First-principles data

Pd-Cu-Zn compound PdCu<sub>5</sub>Zn<sub>6</sub> [#65], (010) facet, slab thickness = 11.4 Å; HSE06 hybrid DFT (remark: doubtful: it includes the strain energy of another functional's geometry); surface energy: 1.32 J/m²